DFT (r2SCAN) predicts that LaCuCmO<sub>4</sub> (I4mm, No. 107) has a formation energy per atom including spin-orbit coupling of -2.795 eV per atom.
r2SCAN+rVV10 gives CmPdBi (F-43m) a formation energy per atom including spin-orbit coupling of -0.897 eV per atom and a D(E<sub>F</sub>) with spin-orbit interaction of 0.005 per eV per atom.
DFT (r2SCAN) gives Np2CmO6 (P-3m1) a formation energy per atom including spin-orbit coupling of -3.552 eV per atom and a D(E<sub>F</sub>) with spin-orbit interaction of 0.77 per eV per atom.
DFT (r2SCAN) gives CeCm4N5 (R-3m) a formation energy per atom including spin-orbit coupling of -1.604 eV per atom and a D(E<sub>F</sub>) with spin-orbit interaction of 0.22 per eV per atom.
DFT (r2SCAN) predicts that SrCmN2 (R-3m) has a formation energy per atom including spin-orbit coupling of -1.137 eV per atom and a D(E<sub>F</sub>) with spin-orbit interaction of 0.48 per eV per atom.
r2SCAN+rVV10 predicts that Ba<sub>3</sub>CmSe<sub>7</sub> (Imm2, No. 44) has a formation energy per atom including spin-orbit coupling of -1.739 eV per atom and a D(E<sub>F</sub>) with spin-orbit interaction of 0.55 per eV per atom.
r2SCAN+rVV10 predicts that Cs<sub>2</sub>CmBr<sub>6</sub> (P-3m1, No. 164) has a formation energy per atom including spin-orbit coupling of -1.812 eV per atom and a D(E<sub>F</sub>) with spin-orbit interaction of 0.61 per eV per atom.
DFT (r2SCAN) gives YCm<sub>4</sub>N<sub>5</sub> (I4/m, No. 87) a formation energy per atom including spin-orbit coupling of -1.647 eV per atom and a D(E<sub>F</sub>) with spin-orbit interaction of 0.10 per eV per atom.
DFT (r2SCAN) predicts that UCm<sub>4</sub>O<sub>10</sub> (I4/m, No. 87) has a formation energy per atom including spin-orbit coupling of -3.393 eV per atom and a D(E<sub>F</sub>) with spin-orbit interaction of 0.31 per eV per atom.
DFT (r2SCAN) gives CmSbS (P4/nmm) a formation energy per atom including spin-orbit coupling of -1.529 eV per atom and a D(E<sub>F</sub>) with spin-orbit interaction of 0.07 per eV per atom.
DFT (r2SCAN) predicts that Cm<sub>3</sub>Ta<sub>2</sub>N<sub>6</sub> (I4/mmm, No. 139) has a formation energy per atom including spin-orbit coupling of -1.478 eV per atom and a D(E<sub>F</sub>) with spin-orbit interaction of 0.11 per eV per atom.
DFT (r2SCAN) gives Cm6HfO12 (R-3) a formation energy per atom including spin-orbit coupling of -3.459 eV per atom and a D(E<sub>F</sub>) with spin-orbit interaction of 0.47 per eV per atom.
DFT (r2SCAN) gives Am<sub>2</sub>CmN<sub>3</sub> (P-3m1, No. 164) a formation energy per atom including spin-orbit coupling of -1.467 eV per atom and a D(E<sub>F</sub>) with spin-orbit interaction of 1.03 per eV per atom.
DFT (r2SCAN) predicts that CmPt2 (Fd-3m) has a formation energy per atom including spin-orbit coupling of -1.101 eV per atom and a D(E<sub>F</sub>) with spin-orbit interaction of 0.35 per eV per atom.
DFT (r2SCAN) predicts that CmZnAl<sub>3</sub> (I4mm, No. 107) has a formation energy per atom including spin-orbit coupling of -0.357 eV per atom and a D(E<sub>F</sub>) with spin-orbit interaction of 0.34 per eV per atom.
DFT (r2SCAN) gives Ba<sub>2</sub>CmReO<sub>6</sub> (Fm-3m, No. 225) a formation energy per atom including spin-orbit coupling of -2.796 eV per atom and a D(E<sub>F</sub>) with spin-orbit interaction of 0.35 per eV per atom.
DFT (r2SCAN) gives MgCm2IrO6 (P21/c) a formation energy per atom including spin-orbit coupling of -2.650 eV per atom and a D(E<sub>F</sub>) with spin-orbit interaction of 0.18 per eV per atom.
DFT (r2SCAN) predicts that Na3CmO4 (Fmmm) has a formation energy per atom including spin-orbit coupling of -2.152 eV per atom.
DFT (r2SCAN) predicts that YbAl3CmO7 (Cmm2) has a formation energy per atom including spin-orbit coupling of -3.335 eV per atom.
DFT (r2SCAN) gives CmPd<sub>3</sub> (Pm-3m, No. 221) a formation energy per atom including spin-orbit coupling of -0.831 eV per atom and a D(E<sub>F</sub>) with spin-orbit interaction of 0.27 per eV per atom.
DFT (r2SCAN) gives Bi3CmRu4O14 (R-3m) a formation energy per atom including spin-orbit coupling of -1.425 eV per atom and a D(E<sub>F</sub>) with spin-orbit interaction of 0.26 per eV per atom.
r2SCAN+rVV10 gives Cs<sub>2</sub>CmCl<sub>8</sub> (C2/m, No. 12) a formation energy per atom including spin-orbit coupling of -1.792 eV per atom and a D(E<sub>F</sub>) with spin-orbit interaction of 0.53 per eV per atom.